Calculated properties

When B on Si's site next to C on O's site in alpha-quartz SiO2 [P3221] (charge +1) is calculated with r²SCAN (remark: such values missed their lab check), the initial-state O 1s binding-energy shift from the perfect crystal (one atom 3.2 Å from the defect's centre) is 1.16 eV, the initial-state Si 2p binding-energy shift from the perfect crystal (one atom 3.2 Å from the defect's centre) is 0.98 eV, the initial-state Si 2p binding-energy shift from the perfect crystal (one atom 3.4 Å from the defect's centre) is 1.81 eV, the initial-state O 1s binding-energy shift from the perfect crystal (one atom 3.5 Å from the defect's centre, the lower in value of 2 sorts there) is 0.72 eV, the initial-state O 1s binding-energy shift from the perfect crystal (one atom 3.5 Å from the defect's centre, the higher in value of 2 sorts there) is 0.79 eV and the initial-state Si 2p binding-energy shift from the perfect crystal (one atom 3.7 Å from the defect's centre) is 0.82 eV. When C on O's site next to C on O's site in HfZrO4 [Pc] (polar orthorhombic phase, Hf and Zr in alternate (001) planes, charge -2, on the O site with 2 Hf at 2.12 to 2.24 Å and 2 Zr at 2.15 to 2.26 Å and the O site with 2 Zr at 2.03 to 2.16 Å and 1 Hf at 2.13 Å) is calculated with r²SCAN (remark: such values missed their lab check), the initial-state O 1s binding-energy shift from the perfect crystal (one atom 3.5 Å from the defect's centre) is -0.22 eV, the initial-state O 1s binding-energy shift from the perfect crystal (one atom 4.5 Å from the defect's centre) is -0.43 eV and the initial-state O 1s binding-energy shift from the perfect crystal (one atom 4.8 Å from the defect's centre) is -0.60 eV. When a platinum interstitial defect in alpha-Al$_2$O$_3$ [R$\bar{3}$c, rhombohedral] (charge 0) is calculated with r²SCAN (remark: such values missed their lab check), the initial-state O 1s binding-energy shift from the perfect crystal (one atom 2.8 Å from the defect's centre, the higher in value of 2 sorts there) is 0.21 eV, the initial-state O 1s binding-energy shift from the perfect crystal (one atom 2.9 Å from the defect's centre) is 0.11 eV, the initial-state O 1s binding-energy shift from the perfect crystal (one atom 3.3 Å from the defect's centre, the lower in value of 2 sorts there) is -0.03 eV, the initial-state O 1s binding-energy shift from the perfect crystal (one atom 3.3 Å from the defect's centre, the higher in value of 2 sorts there) is 0.55 eV and the initial-state O 1s binding-energy shift from the perfect crystal (one atom 3.6 Å from the defect's centre) is 0.49 eV. When Al on Zr's site next to F on O's site in monoclinic ZrO2 [P21/c] (charge 0, on the O site with 3 Zr at 2.05 to 2.16 Å) is calculated with r²SCAN (remark: such values missed their lab check), the initial-state O 1s binding-energy shift from the perfect crystal (one atom 3.3 Å from the defect's centre) is 0.07 eV, the initial-state O 1s binding-energy shift from the perfect crystal (one atom 3.4 Å from the defect's centre) is -0.01 eV, the initial-state O 1s binding-energy shift from the perfect crystal (one atom 3.6 Å from the defect's centre) is -0.05 eV, the initial-state O 1s binding-energy shift from the perfect crystal (one atom 3.7 Å from the defect's centre) is 0.08 eV, the initial-state O 1s binding-energy shift from the perfect crystal (mean over 2 atoms 3.8 Å from the defect's centre) is 0.04 eV and the initial-state O 1s binding-energy shift from the perfect crystal (one atom 5.2 Å from the defect's centre) is 0.14 eV. When a magnesium atom occupying a hafnium lattice site in monoclinic HfO$_2$ [P2$_1$/c, monoclinic] (charge -2) is calculated with r²SCAN (remark: such values missed their lab check), the initial-state O 1s binding-energy shift from the perfect crystal (one atom 2.0 Å from the defect's centre) is -0.97 eV, the initial-state O 1s binding-energy shift from the perfect crystal (one atom 2.1 Å from the defect's centre, the lower in value of 2 sorts there) is -1.01 eV, the initial-state O 1s binding-energy shift from the perfect crystal (one atom 2.1 Å from the defect's centre, the higher in value of 2 sorts there) is -0.91 eV, the initial-state O 1s binding-energy shift from the perfect crystal (one atom 2.2 Å from the defect's centre) is -0.87 eV, the initial-state O 1s binding-energy shift from the perfect crystal (one atom 2.3 Å from the defect's centre, the lower in value of 2 sorts there) is -0.92 eV and the initial-state O 1s binding-energy shift from the perfect crystal (one atom 2.3 Å from the defect's centre, the higher in value of 2 sorts there) is -0.72 eV.